Crystal; Symmetry; System; Method; Remark; Result
B2Co3Ga2; Cmmm; with the lattice vectors of Co3Al2B2; r2SCAN+rVV10; -; mean density of states in a window of roughly ±0.2 eV centred on E_F 0.605 states/eV per atom
C4Cs2KPt2Rb; Cm; -; PET-OMat-S (machine-learned potential); without LO-TO splitting; ω_max(Γ) 1803 cm-1
S2Sb2Te; C2/m; -; TM; doubtful; m_h* (harmonic average over directions) 0.664 mₑ
Mg6O3SSe2; P1; ε_biax = +3% in the (100) plane; r2SCAN; -; "strain energy 13.84 meV atom⁻¹; half-trace of the in-plane stress tensor (compression negative) 4.123 GPa"
AlBGa2P4; Amm2; -; r2SCAN; -; average volume per atom 18 Å^3/atom
CuMgSe2; Cm; -; PBEsol; without LO-TO splitting; ω_max(Γ) 283 cm-1
BBrCd2ClKO3; R3; -; MACE-MPA-0 (machine-learned potential); without LO-TO splitting; ω_max(Γ) 1190 cm-1
AsCaPd2Si; Fmm2; -; rVV10; -; theoretical E_gap 0.0 eV